DFT results

compound, symmetry, case, functional, result
monoclinic InZn₂Sc₃O₈, No. 8, "titanium incorporated on the scandium sublattice (Ti_Sc) (site 3 of 3), 1/6 substitution", PBEsol, lattice constant a 17.53 Å; lattice constant b 3.351 Å; lattice constant c 5.842 Å; mean distance from the doped site to its 5 nearest neighbours 1.913 Å; change in volume per atom -1.141 %
rhombohedral NiO, No. 166, "aluminum incorporated on the nickel sublattice (Al_Ni), 1/14 substitution", PBEsol, lattice constant a 2.922 Å; lattice constant c 7.112 Å; mean distance from the doped site to its 6 nearest neighbours 1.931 Å; change in volume per atom 0.268 %
hexagonal MoTiTe₄, No. 187, -, rev-vdW-DF2, lattice constant a 3.624 Å; lattice constant c 13.77 Å
GaAlN2, I-42d, -, PBE, lattice constant a 4.473 Å; lattice constant c 8.952 Å